When a single Ru adatom on Cu(111) covered by one pseudomorphic Al layer is calculated with RPBE (remark: the same calculation in r2SCAN+rVV10 missed its lab check on metal adatoms; the adatom is metastable, as it's lower once it enters or rearranges the surface; the adatom is partly embedded, or the surface buckles under it; the added element's arrangement is assumed), the adatom adsorption energy, E_ads = E(slab+atom) − E(slab) − E(atom) is -5.110 eV.

We ran RPBE on a single Mo adatom on Ru(0001) with Ir in a quarter of its top layer (remark: the same calculation in r2SCAN+rVV10 missed its lab check on metal adatoms; the added element's arrangement is assumed) and found that its adatom adsorption energy, E_ads = E(slab+atom) − E(slab) − E(atom) is -4.717 eV.

We ran r²SCAN+rVV10 on an isolated Mo adatom on Mo(110) with 0.25 ML of Si substituted into the surface layer (remark: this method missed its lab check on metal adatoms; the added element's arrangement is assumed) and found that its adatom adsorption energy, E_ads = E(slab+atom) − E(slab) − E(atom) is -4.439 eV.